{"compound": "dolomite-type barium titanium borate", "method": "r2SCAN meta-GGA", "mean effective mass ratio max(m_e*, m_h*)/min(m_e*, m_h*)": 1.09}